Formula, System, Method, Result
the reactant complex of the gas-phase ligand exchange WBr5 + SiH(CH3)3 → WHBr4 + SiBr(CH3)3, doublet, ωB97X-D3(BJ), r_Si–Br (bond formed during the reaction) 3.64 Å; MBO of the Si–Br bond that forms in the reaction 0.00
gas-phase proton-transfer reaction SiBr3F + HF → SiBr2F2 + HBr, -, ωB97X-D3(BJ), length of the reacting Si–Br bond in the first reactant 2.17 Å; Mayer bond order (MBO) of the reactive Si–Br bond in the first reactant 1.26; Si Hirshfeld charge (first reactant) 0.35 e; R_H–F (reacting bond in reactant 2) 0.93 Å; MBO of the reacting H–F bond in reactant 2 0.97
the transition state of the gas-phase ligand exchange SiBr4 + SiH2Cl2 → SiHBr3 + SiHBrCl2, singlet path, ωB97X-D3(BJ), r(Si–Br) for the bond being broken 2.32 Å; Si-Br Mayer bond order (breaking bond) 0.86; r(Si–H) for the bond being broken 1.61 Å; Si-H Mayer bond order (breaking bond) 0.50; d(Si–H) of the forming bond 1.69 Å; Mayer bond order of the forming Si-H bond 0.42